orthorhombic barium calcium telluride Ba3CaTe4 (Cmmm), neutral calcium-on-barium antisite (site 2 of 2), 32-atom cell, from the pure elements / PBEsol / energy of formation 0.3 eV
InGa2As3 (Pmm2), neutral As-on-In antisite, 24-atom cell, from the pure elements / r²SCAN+D4 (remark: doubtful: it includes the strain energy of another functional's geometry) / energy of formation 2.1 eV
GaAl2AsSb2 (Cm), neutral Ga-on-As antisite, 36-atom cell, from the pure elements / PET-MAD-S 1.6+D3(BJ) (machine-learned potential) / energy of formation 2.4 eV
monoclinic Pt2Ag3 intermetallic (P2/m), neutral missing platinum atom (next to 10 Ag and 2 Pt), 40-atom cell, Ag-rich / PBEsol / energy of formation 1.0 eV
ZnAl5S8 (I-4m2), neutral Al vacancy (4-fold site), 28-atom cell, from the pure elements / r²SCAN+D4 (remark: doubtful: it includes the strain energy of another functional's geometry) / energy of formation 0.4 eV
monoclinic iodine monochloride (Cm), neutral iodine-on-chlorine antisite (1-fold site), 32-atom cell, I-rich / MACE-MPA-0+D3(BJ) (machine-learned potential) / energy of formation -0.8 eV
tetragonal VCuAl intermetallic (I4mm), neutral hydrogen at an interstitial site, 27-atom cell, from the pure elements / PBEsol / energy of formation -0.2 eV
tetragonal lanthanum palladium gold antimonide La2Pd4AuSb3 (P-4m2), neutral gold self-interstitial, 30-atom cell, from the pure elements / PET-MAD-S 1.6 (machine-learned potential) / energy of formation 1.0 eV
La2IrAu3Al4 (P-4m2), neutral Al-on-Au antisite (5-fold site), 30-atom cell, from the pure elements / PET-MAD-S 1.6 (machine-learned potential) / energy of formation 1.1 eV
monoclinic La4Br5Cl (C2/m), neutral missing lanthanum atom (next to 4 Br and 2 Cl), 30-atom cell, from the pure elements / r²SCAN+SOC (remark: doubtful: it includes the strain energy of another functional's geometry) / energy of formation 0.2 eV
Ti4Si3Ge (P2/m), neutral Ti-on-Si antisite (site 3 of 3), 32-atom cell, from the pure elements / HSE06 (remark: doubtful: it includes the strain energy of another functional's geometry) / energy of formation 0.6 eV
rhombohedral Al3GaPSb3 (R3m), neutral missing aluminum atom (site 2 of 3), 32-atom cell, from the pure elements / PBEsol / energy of formation 2.2 eV
hexagonal barium molybdenum telluride BaMo6Te6 (P-6), neutral missing tellurium atom (site 1 of 2), 26-atom cell, from the pure elements / optB88-vdW (remark: doubtful: it includes the strain energy of another functional's geometry) / energy of formation 2.5 eV
orthorhombic scandium phosphide Sc3P (Pnma), neutral missing scandium atom (14-fold site), 32-atom cell, Sc-rich / PET-MAD-S 1.6 (machine-learned potential) / energy of formation 2.4 eV
CaMg2S3 (Immm), neutral Mg vacancy, 30-atom cell, from the pure elements / r²SCAN+rVV10 / energy of formation 6.2 eV
monoclinic cesium lithium thorium selenide Cs2Li2ThSe4 (C2/m), neutral missing cesium atom, 27-atom cell, from the pure elements / r2SCAN / energy of formation 3.7 eV